First-principles data

Calculations on HfSnF6 in R-3, No. 148 with r2SCAN meta-GGA yield a density of 4.18 g/cm³, an energy above competing phases of 74 meV/atom and a cohesive energy of 5.24 eV/atom.
Calculations on Na3Os5Pb2 in P2_1/c, No. 14 with r2SCAN meta-GGA yield a density of 10.66 g/cm³, an energy above competing phases of 100 meV/atom, a cohesive energy of 4.98 eV/atom and a states at Fermi level of 0.50 per eV per atom.
Calculations on Li(CF4)3(PF6) in P-1, No. 2 with r²SCAN+rVV10 yield a density of 2.45 g/cm³, an energy above competing phases of 34 meV/atom and a cohesive energy of 4.26 eV/atom.
Calculations on Ni9Sn in P4/m, No. 83 with r2SCAN meta-GGA yield a density of 9.46 g/cm³, an energy above competing phases of 54 meV/atom, a cohesive energy of 4.51 eV/atom and a states at Fermi level of 1.30 per eV per atom.
Calculations on BaB6 in Pm-3m with r2SCAN meta-GGA yield a density of 4.32 g/cm³, an energy above competing phases of -503 meV/atom and a cohesive energy of 6.10 eV/atom. In the lab, BaB6 (Pm-3m) shows a density of 4.35 g/cm³ (cubic).
Calculations on K4HgP2 in R-3m, No. 166 with r²SCAN+rVV10 yield a density of 2.84 g/cm³, an energy above competing phases of -51 meV/atom and a cohesive energy of 2.13 eV/atom.
With r²SCAN+rVV10, we obtain for tetragonal TlInTe2 in I4/mcm, No. 140 a density of 7.27 g/cm³, an energy above competing phases of -78 meV/atom and a cohesive energy of 2.98 eV/atom.
Calculations on Ba2MnF7 in Immm, No. 71 with r²SCAN+U yield a density of 4.33 g/cm³ and an energy above competing phases of 138 meV/atom.
With r2SCAN meta-GGA, we obtain for BaMgO2 in C2/c, No. 15 (spin-unpolarized) a density of 4.85 g/cm³ and a cohesive energy of 5.08 eV/atom.
Calculations on BiScSnO5 in Pna2_1, No. 33 with r²SCAN+rVV10 yield a density of 7.34 g/cm³, an energy above competing phases of 13 meV/atom and a cohesive energy of 5.44 eV/atom.
Calculations on BeAlB in F-43m, No. 216 with r2SCAN meta-GGA yield a density of 2.56 g/cm³, a cohesive energy of 4.61 eV/atom and a states at Fermi level of 0.013 per eV per atom.
Calculations on NbCu4 in Pmma, No. 51 with r2SCAN meta-GGA yield a density of 9.07 g/cm³, an energy above competing phases of 11 meV/atom, a cohesive energy of 4.40 eV/atom and a states at Fermi level of 0.28 per eV per atom.
With r²SCAN+rVV10, we obtain for MnCuZnP2 in Pmmn, No. 59 a density of 4.99 g/cm³, an energy above competing phases of 132 meV/atom, a cohesive energy of 3.50 eV/atom and a states at Fermi level of 0.35 per eV per atom.
Calculations on ZnRuF7 in Cmmm, No. 65 with r²SCAN+rVV10 yield a density of 4.50 g/cm³, an energy above competing phases of 292 meV/atom, a cohesive energy of 3.50 eV/atom and a states at Fermi level of 0.24 per eV per atom.
Calculations on W3Ni in P4/mmm, No. 123 with r2SCAN meta-GGA yield a density of 17.41 g/cm³, an energy above competing phases of 44 meV/atom, a cohesive energy of 7.12 eV/atom and a states at Fermi level of 0.36 per eV per atom.
With r²SCAN+rVV10, we obtain for Y2PtSe4 in P42/n a density of 6.64 g/cm³, an energy above competing phases of 68 meV/atom and a cohesive energy of 5.27 eV/atom.
Calculations on Sc7Pd3H8 in P6_3mc, No. 186 with r2SCAN meta-GGA yield a density of 4.74 g/cm³, an energy above competing phases of 195 meV/atom, a cohesive energy of 3.90 eV/atom and a states at Fermi level of 0.27 per eV per atom.
With DFT (PBEsol), we obtain for SrTcO3 in Pnma a density of 6.43 g/cm³ and an energy above competing phases of -26 meV/atom.
Calculations on NaFeGe in Pmmn, No. 59 with r2SCAN meta-GGA yield a density of 4.35 g/cm³, an energy above competing phases of 114 meV/atom, a cohesive energy of 3.24 eV/atom and a states at Fermi level of 0.32 per eV per atom.
With r²SCAN+rVV10, we obtain for NiGaTe in R-3m a density of 7.39 g/cm³, a cohesive energy of 3.81 eV/atom and a states at Fermi level of 0.364 per eV per atom.
With r²SCAN+rVV10, we obtain for MoMn3AlAs4 in Pm, No. 6 a density of 6.03 g/cm³, an energy above competing phases of 115 meV/atom, a cohesive energy of 3.94 eV/atom and a states at Fermi level of 0.38 per eV per atom.
With r2SCAN meta-GGA, we obtain for Y3CuTe5 in Cmcm, No. 63 a density of 5.43 g/cm³, an energy above competing phases of 33 meV/atom and a cohesive energy of 4.46 eV/atom.
With r²SCAN+U, we obtain for NiRuTaO6 in Cmmm, No. 65 a density of 7.37 g/cm³ and an energy above competing phases of 20 meV/atom.
With DFT (PBEsol), we obtain for CaSn2 in R-3m, No. 166 a density of 5.03 g/cm³, an energy above competing phases of 35 meV/atom and a states at Fermi level of 0.21 per eV per atom.
With r2SCAN meta-GGA, we obtain for BiPtRhIrO6 in P2/m, No. 10 a density of 10.93 g/cm³, an energy above competing phases of 37 meV/atom, a cohesive energy of 4.69 eV/atom and a states at Fermi level of 0.37 per eV per atom.
Calculations on Hf3WN6 in P1, No. 1 with r2SCAN meta-GGA yield a density of 10.85 g/cm³, an energy above competing phases of 8 meV/atom and a cohesive energy of 7.05 eV/atom.
With r²SCAN+rVV10, we obtain for FeTiAsSe2 in P2/m, No. 10 a density of 6.20 g/cm³, an energy above competing phases of 105 meV/atom, a cohesive energy of 4.39 eV/atom and a states at Fermi level of 0.37 per eV per atom.
Calculations on ScNb3Mn4Be4 in P-4m2 with r2SCAN meta-GGA yield a density of 6.11 g/cm³, a cohesive energy of 4.37 eV/atom and a states at Fermi level of 0.616 per eV per atom.
Calculations on orthorhombic CrN in Pmmn, No. 59 with DFT (PBEsol) yield a density of 6.55 g/cm³, an energy above competing phases of 137 meV/atom and a states at Fermi level of 0.27 per eV per atom. Measurements on CrN (fcc, Fm-3m) find a density of 6.12 g/cm³.
Calculations on MgB50C2 in P222, No. 16 with r2SCAN meta-GGA yield a density of 2.50 g/cm³, an energy above competing phases of 12 meV/atom and a cohesive energy of 6.21 eV/atom.
With r²SCAN+U, we obtain for Ni3HfO5 in P2_1/c, No. 14 a density of 7.71 g/cm³ and an energy above competing phases of 38 meV/atom.
With r²SCAN+rVV10, we obtain for CSb3 in P-3m1, No. 164 a density of 5.90 g/cm³, an energy above competing phases of 26 meV/atom, a cohesive energy of 4.00 eV/atom and a states at Fermi level of 0.08 per eV per atom.